First-principles data

With r2SCAN meta-GGA, we obtain for hexagonal AuTi$_4$AsN$_2$ (P$\bar{6}$m2, no. 187) a resistivity at 300 K of 35.3 μΩ cm.
Calculations on rhombohedral YSbO$_3$ (R3m, no. 160) (at 1.5 GPa) with GGA-PBEsol yield a volume of 17.0 Å³/atom.
Calculations on orthorhombic CuIrHf (Cmcm, no. 63) (-2.25% biaxial strain in the (010) plane) with r2SCAN meta-GGA (remark: without LO-TO splitting) yield a highest zone-center phonon of 258 cm-1.
With rev-vdW-DF2, we obtain for rhombohedral Ag$_3$Rb$_2$KSb$_2$ (R$\bar{3}$m, no. 166) a formation energy of -0.31 eV/atom.